Hf3MnRu2 [P4/mmm] / r2SCAN (remark: metallic, and in good metals electrons carry most of the heat) / B/G: 1.68 / longitudinal speed of sound: 4.68 km/s / shear sound velocity: 2.70 km/s / average elastic wave velocity v_m: 3.00 km/s / Debye temperature θ_D: 348 K / minimum phonon thermal conductivity: 0.85 W/(m·K)